Q: What does PBEsol ΔSCF on HSE06 geometries give for a Hf atom (bonded to 1 H at 2.03 Å and 6 O at 2.05 to 2.19 Å; bonded to the added H; 3.5 Å into the amorphous HfO2 from the interface) at interstitial H (charge -1; 5.2 Å into the amorphous HfO2 from the interface) in a stack of a-HfO₂ on a-SiO₂ (remark: atoms' shifts narrowly missed their lab check; one small model of the interface; includes a wider rearrangement of the stack; the frozen core made Hf's shifts 21% too large in test molecules)?
A: The core-level Hf 4f binding-energy shift (relative to the same atom without the defect) is -0.25 eV, the initial-state part of the Hf 4f shift (relative to the same atom without the defect) is -0.12 eV and the final-state (screening) part of the Hf 4f shift (relative to the same atom without the defect) is -0.13 eV.

Q: What does HSE06 ΔSCF on r2SCAN geometries give for the (Hf_Al + N_O) complex in rhombohedral lanthanum aluminate (charge 0, atom: Hf with 1 N at 1.98 Å and 5 O at 2.03 to 2.09 Å, part of the defect) (remark: such values missed their lab check, which had only other elements; the frozen core may make Hf's shifts 10 to 20% too large)?
A: The core-level Hf 4f binding-energy shift (relative to Hf on Al's site at charge +1) is -0.89 eV.